clean RuAl(110) slab, surface Ru atom (bonded to 6 Al and 4 Ru, and to Cl of the adsorbate; 0.1 Å above the adsorbate-free surface's top heavy atom; one of 2 alike) beside reacted BCl3 (split into BCl2 (on Ru) and Cl (on Al and Ru)), coverage 1.00 per nm² | PBEsol ΔSCF on r2SCAN+rVV10 geometries (remark: its lab check passed, but had no case like this; other products may be lower) | XPS chemical shift of Ru 3d5/2 from the substrate component: 0.00 eV